| Formula | Case | Functional | Remark | Distance from the attacked In to the leaving O [Å] | Distance from the attacked In to the molecule's O [Å] | Distance from the molecule's O to the transferred H [Å] | Distance from the leaving O to the transferred H [Å] |
|---|---|---|---|---|---|---|---|
| non-crystalline In2O3 | reaction In-O + H2O → In-OH + H-O of one molecule with one In-O bond, at one 2.23 Å bond picked as typical, with the attacked In bonded to 6 O, and the leaving O to 4 In at angles of 101°, 103° and 114° to the bond, at the transition state | r2SCAN+rVV10 | a learned potential made the glass; other bonds change too | 2.71 | 2.29 | 1.42 | 1.00 |